{"compound": "diamond-cubic Ge", "space_group": "Fd-3m", "system": "B–H defect pair (B_Ge–Hᵢ), at the measured lattice, charge 0, atom: B with 1 H at 1.31 Å and 3 Ge at 2.12 to 2.13 Å, part of the defect", "method": "r2SCAN ΔSCF", "remark": "such values missed their lab check, which had only other elements; one k-point can split like atoms by about 0.3 eV", "initial-state contribution to the B 1s core-level shift relative to substitutional B on the Ge site in charge state -1 [eV]": 0.34}
{"compound": "zinc-blende SiGe", "system": "B–H defect pair (B_Ge–Hᵢ), an ordered alloy, charge 0, atom: B with 1 H at 1.35 Å and 3 Si at 2.07 Å, part of the defect", "method": "r2SCAN ΔSCF", "remark": "such values missed their lab check, which had only other elements; one k-point can split like atoms by about 0.3 eV", "initial-state contribution to the B 1s core-level shift relative to substitutional B on the Ge site in charge state -1 [eV]": 0.85}